{"compound": "BiAgTe2", "space_group": "R-3m", "method": "r²SCAN+rVV10", "formation energy [eV per atom]": -0.18}
{"compound": "NbTiCN", "space_group": "R3m", "method": "DFT (r2SCAN)", "formation energy [eV per atom]": -1.22}
{"compound": "cubic BiK3", "space_group": "Fm-3m", "method": "DFT (r2SCAN)", "formation energy [eV per atom]": -0.50, "expt.": "BiK3 (P63/mmc): formation enthalpy = -226.5 kJ/mol"}
{"compound": "LuOAt", "space_group": "Pmmn", "method": "r²SCAN+D4", "formation energy [eV per atom]": -2.75}
{"compound": "La3BN3F3", "space_group": "P63/m", "method": "DFT (r2SCAN)", "formation energy [eV per atom]": -2.79}
{"compound": "SnLaTlTe3", "space_group": "Imm2", "method": "r²SCAN+rVV10", "formation energy [eV per atom]": -0.94}
{"compound": "Pd3Sb", "space_group": "Cmcm", "system": "treated as non-magnetic", "method": "DFT (r2SCAN)", "formation energy [eV per atom]": -0.40}
{"compound": "BeScB", "space_group": "P63/mmc", "method": "DFT (r2SCAN)", "formation energy [eV per atom]": -0.40}
{"compound": "Al16Ru7Sc6", "space_group": "Fm-3m", "method": "DFT (r2SCAN)", "formation energy [eV per atom]": -0.71}
{"compound": "PtCa2", "space_group": "Pnma", "method": "DFT (r2SCAN)", "formation energy [eV per atom]": -0.81}
{"compound": "YZn4Al4P8", "space_group": "P3m1", "method": "DFT (r2SCAN)", "formation energy [eV per atom]": -0.67}
{"compound": "TcTi3C2As2", "space_group": "P3m1", "method": "DFT (PBEsol)", "formation energy [eV per atom]": -0.75}
{"compound": "Ca2PCl", "space_group": "R-3m", "method": "DFT (r2SCAN)", "formation energy [eV per atom]": -1.94}
{"compound": "Ge3Te2Se", "space_group": "P3m1", "method": "r²SCAN+D4", "formation energy [eV per atom]": -0.08}
{"compound": "Ga3Te4Cl", "space_group": "Cm", "method": "r²SCAN+rVV10", "formation energy [eV per atom]": -0.55}
{"compound": "AlScSe3", "space_group": "Ama2", "method": "HSE06+D3", "formation energy [eV per atom]": -1.44}